crystal, case, functional, remark, quadrupole coupling C_Q of ¹⁷O [MHz]
InGaZnO4 (amorphous), "O atom (bonded to 1 In and 2 Ga; 2.30 Å from the defect) at interstitial H (charge +1; as a hydroxyl; nearest metals Ga at 2.4 Å, Zn at 2.5 Å, Zn at 2.7 Å, Zn at 2.8 Å and Ga at 2.9 Å)", LAK on r2SCAN geometries, such values missed their lab check; a learned potential made the glass; includes a lasting rearrangement of the glass, 4.72